First-principles data

TaNb4Ga3 (space group I4/mcm) by r2SCAN meta-GGA → density of states within about 0.4 eV of the Fermi level 0.616 states/eV per atom
Cl6CsMnV (space group P312, No. 149), neutral O at an interstitial site, 27-atom host supercell by GAM → density of states within about 0.4 eV of the Fermi level 0.529 states/eV per atom, spin polarisation near the Fermi level 100 %, net spin moment of the cell 19 μB, largest spin moment on one atom 4.532 μB
MgAu6Zn5 (space group Immm) by HSE06 hybrid DFT → density of states within about 0.4 eV of the Fermi level 0.198 states/eV per atom
CsCl-type ruthenium monosilicide, Na on the Si site, substitution level 1/16 by r2SCAN+D3(BJ)-ATM (remark: doubtful) → density of states within about 0.4 eV of the Fermi level 0.201 states/eV per atom
CoHf6P2 (space group P31m, No. 157), Ta on the Hf site (14-fold site), substitution level 1/18 by GAM → density of states within about 0.4 eV of the Fermi level 0.623 states/eV per atom
PtRh3Ru8 (space group P-1, No. 2), intermediate defect pair by DFT (PBEsol) → density of states within about 0.4 eV of the Fermi level 0.993 states/eV per atom, interaction energy of the pair (negative for attraction) -0.010 eV
Sr2Pd4Zn5 (space group Fmmm), neutral Zn vacancy (site 3 of 3), 33-atom cell by HSE06 hybrid DFT → density of states within about 0.4 eV of the Fermi level 0.263 states/eV per atom
CaMgSn (space group Pnma, No. 62) by WC → density of states within about 0.4 eV of the Fermi level 0.194 states/eV per atom
Cu5Pd2Rh (space group Fmmm, No. 69), Ru on the Rh site, substitution level 1/4 by DFT (PBEsol) → density of states within about 0.4 eV of the Fermi level 0.924 states/eV per atom, spin polarisation near the Fermi level -5.96 %, net spin moment of the cell 1.808 μB, largest spin moment on one atom 0.689 μB
Mo6NbTi (space group Amm2, No. 38), neutral Mo vacancy (site 4 of 4), 32-atom host supercell by r2SCAN meta-GGA → density of states within about 0.4 eV of the Fermi level 0.704 states/eV per atom
Au3In3Sn (space group R-3, No. 148) by r2SCAN meta-GGA → density of states within about 0.4 eV of the Fermi level 0.379 states/eV per atom
Pt2Se8SnTi (space group C2/m, No. 12), neutral Se vacancy (site 4 of 4), 24-atom host supercell by rev-vdW-DF2 → density of states within about 0.4 eV of the Fermi level 0.265 states/eV per atom
MgRhPdZn (space group F-43m) by r2SCAN+SOC → density of states within about 0.4 eV of the Fermi level 0.290 states/eV per atom
Pb6SrY (space group Fm-3m, No. 225) by LAK (remark: doubtful) → density of states within about 0.4 eV of the Fermi level 0.414 states/eV per atom
BiCu4Mg (space group F-43m, No. 216) by HSE06 hybrid DFT → density of states within about 0.4 eV of the Fermi level 0.270 states/eV per atom, shear modulus (Hill average) 31.51 GPa, Young's modulus (Hill average) 84.30 GPa, elastic constant C11 117.6 GPa, elastic constant C12 71.15 GPa, elastic constant C44 38.64 GPa
As2Nb5P4Ta (space group Cm, No. 8), neutral As vacancy (site 2 of 2), 36-atom host supercell by r2SCAN meta-GGA → density of states within about 0.4 eV of the Fermi level 0.336 states/eV per atom
GaIn2Sb3 (space group C2/m, No. 12), Sn on the Ga site, substitution level 1/4 by DFT-LDA → density of states within about 0.4 eV of the Fermi level 0.389 states/eV per atom
AuAg4Ga (space group Amm2), neutral Au-on-Ga antisite, 36-atom cell by DFT (PBEsol) → density of states within about 0.4 eV of the Fermi level 0.269 states/eV per atom
Hf2S2Se4Ta (space group P3m1, No. 156), neutral Ta vacancy, 36-atom host supercell by r2SCAN+D3(BJ) → density of states within about 0.4 eV of the Fermi level 0.174 states/eV per atom
Bi3Mg4 (space group I-43d, No. 220) by HSE12 → density of states within about 0.4 eV of the Fermi level 0.448 states/eV per atom
BaInOSr2 (space group P4/mmm, No. 123), neutral Sr vacancy, 30-atom host supercell by DFT (PBEsol) → density of states within about 0.4 eV of the Fermi level 0.693 states/eV per atom
AlBaGa6InSr (space group Imm2, No. 44) by r2SCAN meta-GGA (remark: doubtful) → density of states within about 0.4 eV of the Fermi level 0.292 states/eV per atom
Sc2AlN (space group P63/mmc), C substituting for N, 25% C by HSEsol → density of states within about 0.4 eV of the Fermi level 0.374 states/eV per atom
Ga3PdSc4 (space group Pmm2, No. 25), Hf on the Sc site (next to 7 Ga), substitution level 1/16 by r2SCAN+SOC → density of states within about 0.4 eV of the Fermi level 0.698 states/eV per atom